Calculated properties

RPBE//PBE0-D3(BJ) gives the gas-phase reaction CH2CCO → CH2C + CO (remark: not checked against measurements) a Δ$_{r}$H(298 K) of 215.2 kJ/mol.
ωB97M(2)//PBE0-D3(BJ) predicts that the gas-phase reaction Ge(OiPr)2 → GeH(OiPr) + Me2CO (remark: not checked against measurements) has a ΔH$_{rxn}$ at 298 K of 160.4 kJ/mol.
r2SCAN+rVV10//PBE0-D3(BJ) gives the gas-phase reaction CH2CHI → CH2CH + I a Δ$_{r}$H(298 K) of 254.4 kJ/mol.
ωB97M(2)//PBE0-D3(BJ) predicts that the gas-phase reaction Mo(N(CH3)2)4 → Mo(N(CH3)2)3(CH3N) + CH3 (remark: not checked against measurements) has a Δ$_{r}$H(298 K) of 178.4 kJ/mol.
ωB97M(2)//PBE0-D3(BJ) predicts that the gas-phase reaction Rh(acac)(C2H4)2 + H2 → RhH(C2H4)2 + Hacac (acac: acetylacetonato) (remark: not checked against measurements) has a ΔH$_{rxn}$ at 298 K of 150.0 kJ/mol.
r2SCAN-D4//ωB97X-D3(BJ) gives the bimolecular oxidative-addition reaction between IrCl(CO)$_{2}$(g) and H$_{2}$O(g) producing IrH(OH)Cl(CO)$_{2}$(g) (remark: the same calculation in ωB97M-V missed its lab check on transition metals' reaction enthalpies) a Δ$_{r}$H(298 K) of -51.0 kJ/mol.
ωB97M-V//ωB97X-D3(BJ) predicts that the reaction in which gaseous TaCl$_{5}$ and Al(N(CH$_{3}$)$_{2}$)3 swap ligands to produce gaseous Ta(N(CH$_{3}$)$_{2}$)Cl$_{4}$ and Al(N(CH$_{3}$)$_{2}$)2Cl (remark: not checked against measurements) has a Δ$_{r}$H(298 K) of -79.0 kJ/mol, a ΔG$_{rxn}$ (100 °C, 1 bar) of -91.2 kJ/mol, a ΔG$_{rxn}$ (200 °C, 1 bar) of -94.3 kJ/mol, a ΔG$_{rxn}$ (300 °C, 1 bar) of -97.5 kJ/mol and a ΔG$_{rxn}$ (400 °C, 1 bar) of -100.6 kJ/mol.
r2SCAN-D4//PBE0-D3(BJ) predicts that the gas-phase reaction Ir(EtCp)(cod) + NH3 → Ir(NH2)(cod) + EtCpH (cod: 1,5-cyclooctadiene) (remark: not checked against measurements; a species has a lower, rearranged form) has a ΔH$_{rxn}$ at 298 K of 211.7 kJ/mol.
ωB97M-V//PBE0-D3(BJ) gives the gas-phase reaction CH3F → CHF + H2 (remark: not checked against measurements) a Δ$_{r}$H(298 K) of 382.0 kJ/mol.
CCSD(T)//ωB97X-D3(BJ) gives the gas-phase silylation reaction MoCl$_{4}$ + SiHCl$_{3}$ → Mo(SiCl$_{3}$)Cl$_{3}$ + HCl (remark: not checked against measurements) a Δ$_{r}$H(298 K) of 66.2 kJ/mol.
PW6B95-D3(BJ)//ωB97X-D3(BJ) gives the gas-phase insertion MoOCl4 + SiCl2 → MoO(SiCl3)Cl3 (remark: the same calculation in ωB97M-V missed its lab check on transition metals' reaction enthalpies) a Δ$_{r}$H(298 K) of -194.0 kJ/mol.
r2SCAN-D4//ωB97X-D3(BJ) gives the gas-phase silylation TiBr4 + SiH4 → Ti(SiH3)Br3 + HBr (remark: not checked against measurements) a Δ$_{r}$H(298 K) of 174.0 kJ/mol.